crystal	space group	case	method	remark	result
amorphous indium-zinc oxide (1:3 In:Zn)	-	In atom (bonded to 6 O at 2.13 to 2.32 Å), undefected host, quenched structure no. 3	DFT (r2SCAN)	such values missed their lab check, which had only other elements; a learned potential made the glass	¹¹⁵In quadrupolar coupling constant C_Q -165 MHz; quadrupole asymmetry parameter η 0.77
amorphous SiO₂ with 4.1 OH/nm²	-	reaction Ru(PhEt)(Et-chd) → Ru(PhEt)* + Et-chd (Ru(PhEt)(Et-chd) = (1-ethyl-1,4-cyclohexadiene)(ethylbenzene)ruthenium) at a full inhibitor layer of bis(dimethylamino)dimethylsilane (bound by SiMe2(NMe2)2 + H* → SiC4H12N* + C2H7N; 2.1 per nm²), less one molecule per cell,, 1.45 nm² supercell	optB88-vdW//r2SCAN+rVV10	not checked against measurements; one patch of a glass that a learned potential made; other bonds change too; the reference layer relaxed to a lower form; the slab has a lower form	adsorbed-product state energy with respect to the isolated reactants 0.32 eV; reaction energy including product desorption, relative to the separated reactants 2.21 eV
diamond cubic Si	Fd-3m	Ga on Si's site next to Ga on Si's site, charge -1, spin 1/2, about D3d symmetry, nucleus: Si with 4 Si at 2.36 Å, 6.54 Å from the atom with the most spin, mean of 6 alike	DD-PBE0 on HSE06 geometries	-	spin-up minus spin-down electron count in the atom's Voronoi cell 0.002 electrons
clean Cu(111) vs. amorphous SiO₂ with 4.1 OH/nm²	-	initial uptake of (cyclopentadienyl)tris(dimethylamido)hafnium after the inhibitor butyl(dimethylamino)dimethylsilane (100 Pa; a layer with a one-molecule gap in each cell wherever it stays), precursor pressure at the surface 10 Pa	transition-state theory on optB88-vdW//r2SCAN+rVV10 (no better than guessing on published processes)	r2SCAN+rVV10 missed its lab check on sticking probabilities; first steps on ideal surfaces, not a film's selectivity; one patch of a glass that a learned potential made; the slab has a lower form; this approach missed its lab check on selectivity; uptake on Cu(111) is rough; uptake on SiO2 may be too high	log10 of the ratio of the uptake rate on Cu(111) to that on SiO₂ at 150 °C -0.1; log10 of the ratio of the uptake rate on Cu(111) to that on SiO₂ at 250 °C -0.8; log10 of the ratio of the uptake rate on Cu(111) to that on SiO₂ at 350 °C -1.6
near-interface N dangling bond back-bonded to two Si for Si₄O₅N₂ on Si(001)	-	distance from interface 2 into the amorphous Si₄O₅N₂: 3.7 Å	hybrid DFT (HSE06)	one site in one model	net spin moment of the cell at charge -1 0.00 μB; shortest bond length of the N atom, to Si, charge state -1 1.63 Å; partial charge of the nitrogen atom from intrinsic atomic orbitals, charge state -1 -1.20 e
•Si≡O3 defect near the SiO₂/Si(111) interface	-	distance from interface 2 into the amorphous SiO₂: 4.8 Å	hybrid DFT (HSE06)	one site in one model	net spin moment of the cell at charge -1 0.00 μB; shortest bond length of the Si atom, to O, charge state -1 1.7 Å; partial charge of the silicon atom from intrinsic atomic orbitals, charge state -1 0.86 e
InCl₃ on the 0.25 ML hcp-O (2×2) precovered Ru(0001) surface	-	coverage 0.99 per nm², reacted: split into In (on Ru) and 3 × Cl (on Ru), 3 In-Cl bonds opened	vdW-DF2	not checked against measurements; counts from the monomer, though the vapour can be largely dimers; other products may be lower	reactive adsorption energy from the gas (negative if exothermic) -2.89 eV
gas-phase reaction Al(CH3CH(CH3)O)(CH3)2 + Si(OCH3)(OSiH3)3 → Al(CH3CH(CH3)O)(CH3O)(CH3) + Si(CH3)(OSiH3)3	-	second reactant: a molecular model of a methoxy group; surface modeled: silica	PBE0-D3(BJ)//ωB97X-D3(BJ)	not checked against measurements	heat of reaction ΔH at 298 K -28.3 kJ mol⁻¹
amorphous-phase InGaZnO₄	-	Zn atom (neighbours O at 1.86, 1.88 and 1.98 Å; nearest metal Zn at 2.89 Å; 2.18 Å from the defect) at an O vacancy (charge +1; the missing O was bonded to 2 In, 1 Ga and 1 Zn; nearest metals Zn at 2.2 Å, In at 2.2 Å, In at 2.4 Å, Ga at 2.8 Å and Zn at 3.2 Å)	HSE06 on r2SCAN geometries	a learned potential made the glass; it may ionize in a larger cell; this form is never the stable one in HSE06	l = 0 component of the spin population in the atom's PAW augmentation sphere 0.009 electrons; on-site p spin magnetisation within the PAW radius 0.011 electrons; l = 2 spin population in the atom's PAW augmentation sphere 0.008 electrons
hydroxylated (1̄11) surface of monoclinic HfO₂ with 2.3 terminal and 2.3 bridging OH groups per nm²	-	C atom (in C8H8O2Ru; bonded to 2 H and 2 C; one of 2 alike) of the adsorbed product of the step Ru(chd)(CO)3 → Ru(chd)(CO)2* + CO (chd = 1,3-cyclohexadiene), surface concentration Γ = 0.76 nm⁻²	HSE06 ΔSCF on r2SCAN+rVV10 geometries	not checked against measurements; the product may have lower forms	core-level C 1s binding-energy shift (relative to C bonded to 2 H and 2 C in gaseous Ru(chd)(CO)3) -0.85 eV
Al(NMe2)3 adsorbed on bare cubic TaN(100), distorted	-	0.65 intact molecules per nm²	r2SCAN+rVV10	the thin slab distorts; the surface is metastable, as it has a lower form	shortest N(adsorbate)-Ta(surface) bond length 2.30 Å; shortest Al(adsorbate)-N(surface) bond length 1.85 Å; largest adsorption-induced change in Al-N bond length 0.154 Å; largest adsorption-induced change in C-N bond length 0.032 Å
gas-phase reaction CoCp2 + Si(NH2)4 → Co(NHSi(NH2)3)Cp + CpH	-	second reactant: a molecular model of an amino group; surface modeled: silicon nitride	ωB97X-D3(BJ)	the new group bends back onto the metal, which a surface may not allow; a ground state's spin is unsure	interatomic distance R(Co-N) of the newly created bond in the first product 1.91 Å; Co–N Mayer bond order in the first product (new bond) 0.73; partial atomic charge (Hirshfeld) on Co in product 1 0.31 e
gas-phase ion-pair formation e⁻ + SbCl2(NMe2) → SbCl(NMe2)⁺ + Cl⁻ + e⁻	-	-	CCSD(T)//ωB97X-D3(BJ)	not checked against measurements	thermochemical threshold at 0 K 6.71 eV
2×1-reconstructed Ge(100) with each dimer atom terminated by one H	-	reaction Ge-H* + SiCl4 → Ge-SiCl3* + HCl (ligand exchange on a hydrogen-ended surface), 1.28 nm² surface cell	ωB97M-V//r2SCAN+rVV10	not checked against measurements	Ea from the adsorbed state 2.07 eV; energy of the transition state above the separated reactants 1.63 eV; reverse barrier from the adsorbed products 1.60 eV; ΔE‡_overall, largest rise from any state to a subsequent one, desorption step included 2.07 eV
Ta-site Ag in amorphous TaN	-	site-averaged	PBEsol on r2SCAN geometries	not checked against measurements; a learned potential made the glass	substitutional formation energy referenced to bulk Ag and bulk Ta 3.25 eV
zinc-blende InP	F-43m	N on P's site next to O on P's site, charge 0, Cs symmetry	HSE06 at r2SCAN's lattice	-	average O–In bond length (3 bonds of the defect O, 64-site supercell, single k-point) 2.200 Å; average N–In bond length (4 bonds of the defect N, 64-site supercell, single k-point) 2.242 Å